Calculated properties

CrWN2 [Pmm2], -1.6% biaxial strain in the (001) plane; r2SCAN meta-GGA; cell volume per atom 9 Å^3/atom
HfGeN2O [Cc], -1% biaxial strain in the (001) plane; r2SCAN meta-GGA; cell volume per atom 17 Å^3/atom
C$_2$H$_9$N$_{11}$O$_8$ [C2/c], under 1 GPa pressure; rVV10 (remark: doubtful: two programs disagree under rVV10); conduction-band effective mass 5.28 m0
Pb$_3$SnSe$_4$ [Cmmm]; r2SCAN meta-GGA; cell volume per atom 29 Å^3/atom